Simulation summary

4H-silicon carbide, C<sub>i</sub>-H<sub>i</sub> pair, 4H polytype, charge -1, C1 symmetry, local vibrational mode: the 5th highest of 7 found about its light atoms, mainly a stretch of Si-C
functional: r2SCAN
remark: further local modes may be missing
proportion of the vibrational mode's kinetic energy localised on one carbon atom 1.46 Å from the defect's carbon: 0.38
proportion of the vibrational mode's kinetic energy localised on the carbon of the defect: 0.20
proportion of the vibrational mode's kinetic energy localised on the hydrogen of the defect: 0.16
fractional contribution to the mode kinetic energy from a Si neighbour 1.73 Å away from the C of the defect: 0.05
squared amplitude of the normalized mass-weighted eigenvector on a Si atom close to the defect: 0.03
angle between the c axis and the displacement of the defect C atom: 82 degrees

monoclinic hafnia (space group P2<sub>1</sub>/c), C<sub>O</sub>-W<sub>Hf</sub> pair, charge -1, at a 4-fold site of O, C1 symmetry, local vibrational mode: the only one, mainly a stretch of W-C
functional: r2SCAN
proportion of the vibrational mode's kinetic energy localised on the carbon of the defect: 0.89
fractional contribution to the mode kinetic energy from a W neighbour 1.86 Å away from the C of the defect: 0.03

diamond cubic silicon (space group Fd-3m), Au<sub>Si</sub>-F<sub>i</sub> pair, charge -1, C1 but nearly Cs symmetry, local vibrational mode: the only one, mainly a stretch of Si-F
functional: r2SCAN
proportion of the vibrational mode's kinetic energy localised on the fluorine of the defect: 0.62
fractional contribution to the mode kinetic energy from a Si neighbour 1.63 Å away from the F of the defect: 0.38
displacement angle θ relative to ⟨110⟩ (defect F): 16 degrees

hexagonal gallium nitride, Al<sub>Ga</sub>-H<sub>i</sub> pair, charge +1, Cs symmetry, local vibrational mode: the 4th highest of 6, mostly of atoms other than the defect's H and Al, in a phonon gap
functional: r2SCAN
normalized kinetic energy distribution (KED) weight in the mode for a neighboring N atom 1.01 Å away from the defect's H: 0.38
squared amplitude of the normalized mass-weighted eigenvector on a N atom close to the defect: 0.29
proportion of the vibrational mode's kinetic energy localised on the hydrogen of the defect: 0.07